| Compound | Symmetry | Theory | Volume [Å³ per atom] |
|---|---|---|---|
| CuDy2Ge6 | Amm2 | DFT-r2SCAN | 19.3 |